Simulation summary

ordered Ba0.75Sr0.25O (Pm-3m) was studied in HSE06, where its calculated smallest direct band-gap energy Eg,dir equals 3.44 eV, its theoretical density equals 5.78 g/cc and its decomposition energy (negative if stable) equals 34 meV atom⁻¹.